| formula | method | favoured charge state q for EF in the middle of the gap [e] |
|---|---|---|
| W on Se's site in free-standing monolayer WSe2 (2H) under 2% biaxial tension | rev-vdW-DF2 | 0.00 |